Computed values

tetragonal (P4mm) PbTiO₃(001) sandwiched between IrO₂-terminated SrIrO₃(001) electrodes under short-circuit conditions (PbO-terminated film of 17 cation planes, cubic perovskite SrIrO₃ electrodes coherently strained to the film, sharp interfaces, monodomain) was studied in r²SCAN+rVV10 (remark: not checked against measurements), where its out-of-plane strain in the film's middle (relative to the bulk at the same in-plane lattice) equals -1.9 % and its mean out-of-plane polar cation-anion offset in the bulk equals 0.41 Å. a capacitor at V = 0 (film: wurtzite Al₀.₆₇Sc₀.₃₃N (0001), both electrodes: TiC (111) with Ti termination) (8-cation-plane alloy slab with ordered zigzag chains of the minor cation, TiC in the NaCl structure epitaxially strained to the slab, atomically abrupt contacts, no domain walls) was studied in r²SCAN+rVV10 (remark: not checked against measurements; the electrode is strained by up to 7.1%), where its out-of-plane strain in the film's middle (relative to the bulk at the same in-plane lattice) equals -0.1 %.